Q: What does detailed balance with unit sticking on optB88-vdW//rev-vdW-DF2 give for [CH3][N]1[SiH]2[N]([CH3])[C]12[CH3] adsorbed on Co(0001) (remark: the same calculation in rev-vdW-DF2 missed its lab check on binding energies; some starts fell apart, so it may be short-lived)?
A: The desorption rate constant at 200 °C, log10(k/s⁻¹) is -17.3, the desorption rate constant at 300 °C, log10(k/s⁻¹) is -11.2 and the desorption rate constant at 400 °C, log10(k/s⁻¹) is -7.0.

Q: What does ωB97M-V without VV10//ωB97X-D3(BJ) give for gaseous Te(iPr)F (name: fluoro(isopropyl)tellurium)?
A: The permanent dipole moment (PDM) is 2.90 D.